Simulation summary

| compound | space group | system | theory | result |
|---|---|---|---|---|
| Ir$_{3}$CuZn$_{4}$ | Cmmm, #65 | - | r2SCAN | density of states within about 0.4 eV of the Fermi energy 0.393 states/eV per atom; energy difference ΔE with respect to the I4/mmm ordered configuration -1.858 meV/atom |
| TaNbNi2Si2 | Pmn21 | at 16 GPa | HSE06 | density of states within about 0.4 eV of the Fermi energy 0.375 states/eV per atom |
| VMo$_{3}$SSe$_{7}$ | Pm, #6 | - | r2SCAN+rVV10 | density of states within about 0.4 eV of the Fermi energy 0.294 states/eV per atom |
| Sn4Si7C | Pm | - | MS-B86bl | density of states within about 0.4 eV of the Fermi energy 0.126 states/eV per atom |
| Hf$_{2}$MnNi$_{3}$ | R$\bar{3}$m, #166 | ++−− spin pattern | SCAN+rVV10 | density of states within about 0.4 eV of the Fermi energy 0.752 states/eV per atom; largest local magnetic moment (spin contribution) 3.036 μB |
| Ta4Nb7 | P-1 | - | BEEF-vdW | density of states within about 0.4 eV of the Fermi energy 1.431 states/eV per atom |
| ordered PbGe$_{0.25}$Si$_{1.75}$ | P3m1, #156 | - | PBEsol | density of states within about 0.4 eV of the Fermi energy 0.434 states/eV per atom |
| NbNi2 | P63/mmc | - | BEEF-vdW | density of states within about 0.4 eV of the Fermi energy 1.375 states/eV per atom |
| PuB6 | P4/mmm | - | TASK | density of states within about 0.4 eV of the Fermi energy 0.341 states/eV per atom; largest local magnetic moment (spin contribution) 5.411 μB |
| Ba$_{4}$NiBiO$_{8}$ | Cmmm, #65 | under uniaxial strain of +3% in the [001] direction | r2SCAN | density of states within about 0.4 eV of the Fermi energy 0.156 states/eV per atom; E(ε) − E(0) 6.326 meV/atom; uniaxial stress (tension positive) 4.372 GPa |
| Hf$_{2}$Zr$_{2}$CrN$_{5}$ | Immm, #71 | spin-unpolarized | LDA | density of states within about 0.4 eV of the Fermi energy 0.565 states/eV per atom |
| Hf$_{3}$NbC$_{2}$Si$_{2}$ | P3m1, #156 | - | PBEsol | density of states within about 0.4 eV of the Fermi energy 0.390 states/eV per atom |